Simulation summary

half-cell reaction [Cu(C$_9$H$_6$NO)(H$_2$O)$_4$]⁺(aq) + e⁻ ⇌ [Cu(C$_9$H$_6$NO)(H$_2$O)](aq) + 3 H$_2$O in water, ligand, in any protonation state: 8-hydroxyquinolinate
functional: ωB97M-V/C-PCM//B3LYP-D4 with no outer waters and a literature proton hydration energy
remark: the same calculation in ωB97M-V/SMD missed its lab check
standard reduction potential E° versus the standard hydrogen electrode: 0.21 V

aqueous half-reaction [Ce(C2H6O7P2)(H2O)7]²⁺ + e⁻ ⇌ [Ce(C2H6O7P2)(H2O)6]⁺ + H2O, ligand, in any protonation state: 1-hydroxyethane-1,1-diphosphonate
functional: ωB97M-V/SMD//B3LYP-D4 with no outer waters and a literature proton hydration energy
remark: this method missed its lab check; the method's mean absolute error on like measurements is 0.49 V
standard reduction potential E° versus the standard hydrogen electrode: 2.16 V

reduction [Cu(C$_6$H$_{12}$NO$_4$)(H$_2$O)$_2$]⁺ + e⁻ = [Cu(C$_6$H$_{12}$NO$_4$)(H$_2$O)] + H$_2$O in aqueous solution, ligand, in any protonation state: bicinate
functional: ωB97M-V/C-PCM//B3LYP-D4 with no outer waters and a literature proton hydration energy
remark: the same calculation in ωB97M-V/SMD missed its lab check
standard reduction potential E° versus the standard hydrogen electrode: 0.11 V

2H⁺/2e⁻ reduction of [TeOF(OH)$_4$]⁻ to [TeOF(OH)$_2$]⁻ and 2 H$_2$O in water
functional: r2SCAN-D4/SMD//B3LYP-D4 with no outer waters
remark: the same calculation in ωB97M-V/SMD missed its lab check; the method's mean absolute error on like measurements is 0.26 V
standard reduction potential E° versus the standard hydrogen electrode: 0.91 V

aqueous half-reaction [WO3F(OH)]²⁻ + H2O + e⁻ ⇌ [WO2F(OH)3]³⁻
functional: r2SCAN-D4/SMD//B3LYP-D4 with no outer waters and a literature proton hydration energy
remark: the same calculation in ωB97M-V/SMD missed its lab check; the method's mean absolute error on like measurements is 0.26 V
standard reduction potential E° versus the standard hydrogen electrode: -2.68 V

aqueous half-reaction [WO3F(OH)]²⁻ + H2O + H⁺ + e⁻ ⇌ [WOF(OH)4]²⁻
functional: ωB97M-V/SMD//B3LYP-D4 with no outer waters
remark: this method missed its lab check; the method's mean absolute error on like measurements is 0.49 V
standard reduction potential E° versus the standard hydrogen electrode: -0.60 V

aqueous half-reaction [TiOCl3(OH)]²⁻ + H2O + H⁺ + e⁻ ⇌ [TiCl3(OH)2(H2O)]²⁻
functional: r2SCAN-D4/SMD//B3LYP-D4 with 12 explicit outer waters
remark: the method's mean absolute error on like measurements is 0.30 V
standard reduction potential E° versus the standard hydrogen electrode: -0.44 V

aqueous [VOF$_3$(H$_2$O)]⁻/[VF$_3$(OH)(H$_2$O)$_2$]⁻ couple (H$_2$O, one H⁺ and one e⁻ consumed)
functional: ωB97M-V/C-PCM//B3LYP-D4 with no outer waters
remark: the same calculation in ωB97M-V/SMD missed its lab check
standard reduction potential E° versus the standard hydrogen electrode: 0.21 V

electrode reaction [WOF(OH)$_2$(H$_2$O)$_2$](aq) + e⁻ → [WF(OH)$_4$(H$_2$O)]⁻(aq)
functional: PBE0-D3(BJ)/SMD//B3LYP-D4 with no outer waters and a literature proton hydration energy
remark: the same calculation in ωB97M-V/SMD missed its lab check; the method's mean absolute error on like measurements is 0.38 V
standard reduction potential E° versus the standard hydrogen electrode: -1.38 V